Simulation summary

When trigonal SrZnO2 [P3121] is calculated with DFT (PBEsol), the ε∞ (isotropic average) is 4.007, the zero-frequency electronic refractive index (directional average) is 2.002 and the linear birefringence (e-ray index minus o-ray index) is 0.007.
When rhombohedral Cs2Sn2O3 [R-3m] is calculated with AM05 (remark: doubtful), the ε∞ (isotropic average) is 4.883 and the zero-frequency electronic refractive index (directional average) is 2.210.
We ran DFT (PBEsol) on BaAgCuS2 [Cmme] (remark: doubtful) and found that its ε∞ (isotropic average) is 8.191 and its zero-frequency electronic refractive index (directional average) is 2.862.
When orthorhombic Be3HgTe2S2 [Cmm2] is calculated with DFT (PBEsol) (remark: doubtful), the ε∞ (isotropic average) is 8.397 and the zero-frequency electronic refractive index (directional average) is 2.898.
We ran r2SCAN+D4 on BaLaNO [Pmc21] (remark: doubtful: it relaxed to a cell whose proportions differ from the given one's by over 8%) and found that its ε∞ (isotropic average) is 5.166 and its zero-frequency electronic refractive index (directional average) is 2.273.
We ran DFT (PBEsol) on triclinic Na2In2AsP [P-1] (remark: doubtful) and found that its ε∞ (isotropic average) is 11.57 and its zero-frequency electronic refractive index (directional average) is 3.402.
We ran DFT (PBEsol) on monoclinic Zn5Te3Se2 [C2] (remark: doubtful) and found that its ε∞ (isotropic average) is 8.554 and its zero-frequency electronic refractive index (directional average) is 2.925.
We ran DFT (PBEsol) on YScTaNbO8 [P2] and found that its ε∞ (isotropic average) is 5.068 and its zero-frequency electronic refractive index (directional average) is 2.251.